DFT results

r2SCAN+U+rVV10 gives MoBr2Cl3 [P-1] a bulk modulus B0 of 14 GPa.